Simulation summary

When butylamine adsorbed on bare Ru(0001) (1.01 nm² cell) is calculated with r²SCAN+rVV10, the change in the cell's dipole moment on adsorption (positive if its positive end points outward) is 0.73 e Å, the Δφ on adsorption is -1.31 eV, the ΔZPE for adsorption is 0.02 eV and the harmonic adsorption entropy at 250 °C and 1 bar is -190 J/(mol K). When gaseous Ir(OH)⁻ (quartet, anion of: hydroxoiridium) is calculated with r²SCAN-D4//ωB97X-D3(BJ) (remark: a ground state's spin is unsure), the electronic energy of the doublet relative to the quartet is 0.11 eV. When gaseous TaH2Cl2 (name: dichlorodihydridotantalum) is calculated with ωB97M-V//ωB97X-D3(BJ), the contribution of tantalum 5d atomic orbitals to the molecular orbital that loses an electron on vertical ionization is 90 %, the contribution of chlorine 3p atomic orbitals to the molecular orbital that loses an electron on vertical ionization is 6 %, the proportion of the orbital vacated on vertical ionisation lying outside the occupied shells of the free atoms is 4 % and the rms radius of the orbital vacated by ionization without geometry relaxation is 1.4 Å. When the reaction CHO2* → H* + CO2 at a full inhibitor layer of HCOOH (bound by HCOOH → CHO2* + ½ H2; 7.4 per nm²) on bare W(110) (1.48 nm² cell) is calculated with rev-vdW-DF2//r²SCAN+rVV10 (remark: r2SCAN+rVV10 missed its lab check on layers' densities and losses), the reaction energy with products adsorbed is 0.46 eV, the reaction energy to the separated products is 1.76 eV and the reaction energy for desorption of the gaseous product is 1.30 eV. When the reaction O-H* + SiH2(NHtBu)2 → O-SiH2(NHtBu)* + tBuNH2 (first ligand exchange) on amorphous SiO2 with 4.1 OH per nm² (1.45 nm² cell) is calculated with ωB97M-V//r²SCAN+rVV10 (remark: r2SCAN+rVV10 missed its lab check on barriers; one patch of a glass that a learned potential made), the activation barrier relative to the adsorbed state is 0.40 eV, the ΔETS with reactants at infinite separation as reference is -0.86 eV, the Ea,rev (from adsorbed products) is 0.64 eV and the effective energy barrier including the desorption step (largest climb from any state to any later state) is 0.61 eV. When gaseous SeO2Br (name: bromodioxoselenium) is calculated with ωB97M-V without VV10//ωB97X-D3(BJ), the permanent electric dipole moment is 2.29 D. When the gas-phase ion-pair dissociation e⁻ + TeH(NCO) → Te(NCO)⁺ + H⁻ + e⁻ is calculated with CCSD(T)//ωB97X-D3(BJ) (remark: not checked against measurements), the 0 K thermochemical threshold energy is 10.60 eV. When the reaction Mo((CH3)3CN)2(N(CH3)2)2(g) + 2/3 Si3H8(g) → MoSi2(s) + (CH3)3CNH2(g) + CH3C(CH2)CH3(g) + 2 CH3NCH2(g) + 19/6 H2(g) + 1/2 N2(g) is calculated with optB88-vdW//rev-vdW-DF2 (remark: this method missed its lab check, putting depositions too far uphill), the ΔE_rxn (electronic) is 1.11 eV, the free energy change of the reaction at 200 °C, 1 bar of each gas is -3.08 eV, the free energy change of the reaction at 300 °C, 1 bar of each gas is -3.86 eV and the free energy change of the reaction at 400 °C, 1 bar of each gas is -4.64 eV.